{"compound": "unsupported 6-cation-layer (010) slab cleaved from ferroelectric o-Hf0.5Zr0.5O2 (Pca21)", "system": "polar axis c, Hf and Zr in alternate planes, with 2 × (O replaced by 2 F) on each face per 27 Å² cell", "method": "one-shot HSE06 on r2SCAN+rVV10 orbitals and geometries", "remark": "not checked against measurements", "parent-crystal ΔE vs. bulk monoclinic (P21/c) [meV per cation]": 66.1}
{"compound": "unsupported (110) nanosheet comprising 12 cationic layers of t-ZrO2 (P42/nmc)", "system": "indexed on a 3.6 × 3.6 × 5.2 Å cell, bare", "method": "r2SCAN+rVV10", "remark": "not checked against measurements", "parent-crystal ΔE vs. bulk monoclinic (P21/c) [meV per cation]": 60.9}
{"compound": "a free-standing (111) film of 4 cation layers cut from rhombohedral (R3) HfO2", "system": "indexed on a 5.1 × 5.1 × 5.1 Å cell, bare, faces named by its polarization as cut", "method": "HSE06 on r2SCAN+rVV10 geometries", "remark": "not checked against measurements", "parent-crystal ΔE vs. bulk monoclinic (P21/c) [meV per cation]": 210.9}